First-principles data

orthorhombic VFe14Al(112) surface (Cmmm, orthorhombic)
functional: r²SCAN
γ_surf: 2.64 J m-2

orthorhombic Nb7Mo2(211) surface (Immm, orthorhombic)
functional: r²SCAN
γ_surf: 2.62 J m-2

monoclinic RbHoBr4(010) surface (C2/c, monoclinic)
functional: r²SCAN+rVV10
γ_surf: 0.16 J m-2

orthorhombic KLi2As(010) surface (Pmmn, orthorhombic)
functional: r²SCAN+rVV10
γ_surf: 0.49 J m-2

A15 Ti3Au(210) surface
functional: r²SCAN+rVV10
γ_surf: 2.39 J m-2

tetragonal HfZn2Ga(001) surface (P4/mmm, tetragonal)
functional: r²SCAN+rVV10
γ_surf: 1.92 J m-2

MAX-phase Ta2GaC(10-10) surface
functional: r²SCAN
γ_surf: 2.06 J m-2

monoclinic Bi5Rh2O12(001) surface (C2/m, monoclinic)
functional: r²SCAN
γ_surf: 0.45 J m-2

cubic Ba4SiP4(110) surface (P-43n, cubic)
functional: r²SCAN
remark: perhaps lowered by a distortion
γ_surf: 0.83 J m-2

PbSiTe2 (Pm), (111) surface
functional: r²SCAN+rVV10
γ_surf: 0.32 J m-2

A15 Zr3Sn(100) surface
functional: r²SCAN
γ_surf: 1.56 J m-2

orthorhombic HgGaSbTe(102) surface (I212121, orthorhombic)
functional: r²SCAN
γ_surf: 0.31 J m-2

tetragonal Pd3Pt2(001) surface (I4/mmm, tetragonal)
functional: PBEsol
γ_surf: 1.94 J m-2

Fe2CoGa (F-43m), (111) surface
functional: r²SCAN
γ_surf: 2.19 J m-2

LaPtSi2 (Cmcm), (110) surface
functional: r²SCAN
γ_surf: 1.33 J m-2

hexagonal CdS(11-22) surface (P63mc, hexagonal)
functional: r²SCAN
γ_surf: 0.59 J m-2

trigonal Ba3Si6O12N2(0001) surface (P-3, trigonal)
functional: r²SCAN
γ_surf: 0.90 J m-2

orthorhombic Sr2Ga2S5(100) surface (Pbca, orthorhombic)
functional: r²SCAN
remark: may be polar
γ_surf: 0.72 J m-2

hexagonal Fe6Ge2B(11-20) surface (P-62m, hexagonal)
functional: r²SCAN
γ_surf: 1.82 J m-2

tetragonal Mn6AlSi(113) surface (P4/mmm, tetragonal)
functional: r²SCAN
γ_surf: 1.99 J m-2

monoclinic TlSeS(100) surface (C2, monoclinic)
functional: r²SCAN+rVV10
remark: perhaps lowered by a distortion
γ_surf: 0.32 J m-2

Ag2Mo2O7 (P-1), (110) surface
functional: r²SCAN
γ_surf: 0.21 J m-2

HfZrTi2Sb2 (I4mm), (001) surface
functional: PBEsol
γ_surf: 1.55 J m-2

orthorhombic Ag2GeTeS2(100) surface (Imm2, orthorhombic)
functional: r²SCAN
γ_surf: 0.29 J m-2

CaAg10Zn2 (Fmmm), (011) surface
functional: r²SCAN
γ_surf: 0.91 J m-2

monoclinic NbPd7(100) surface (C2/m, monoclinic)
functional: r²SCAN
γ_surf: 1.64 J m-2

Sc2MgSi2 (P4/mbm), (110) surface
functional: r²SCAN
γ_surf: 1.55 J m-2

MgNiAl3 (P21/m), (30-2) surface, no spin
functional: r²SCAN
γ_surf: 1.27 J m-2

hexagonal Lu3Al(11-21) surface (P63/mmc, hexagonal)
functional: r²SCAN
γ_surf: 1.31 J m-2

Hf2AlC MAX phase (P63/mmc), (20-21) surface
functional: PBEsol
γ_surf: 2.20 J m-2

La2InGe2 (P4/mbm), (210) surface
functional: r²SCAN+rVV10
γ_surf: 0.99 J m-2

hexagonal Ba5Bi3(11-20) surface (P63/mcm, hexagonal)
functional: r²SCAN+rVV10
γ_surf: 0.62 J m-2